crystal	space group	theory	result
Fe$_{4}$Ir$_{3}$Rh$_{2}$	C2/m, #12	r²SCAN	largest local spin moment inside an integration sphere 3.20 μ_B
Cl$_{6}$FeScTl	C2, #5	r2SCAN+U+rVV10	largest local spin moment inside an integration sphere 3.62 μ_B
B$_{2}$Co$_{7}$Mg$_{3}$	R-3m, #166	r²SCAN	largest local spin moment inside an integration sphere 2.00 μ_B
F$_{6}$MgMn$_{2}$	P4$_{2}$/mnm, #136	r2SCAN+U	largest local spin moment inside an integration sphere 4.26 μ_B; mean spin splitting ⟨ΔE$_{s}$⟩ of the filled bands (topmost 1 eV) 0.060 eV; average spin splitting in the lowest 1 eV of unoccupied states 0.015 eV; energy of the lowest competing magnetic order relative to the lowest altermagnetic order 0.1 meV per magnetic atom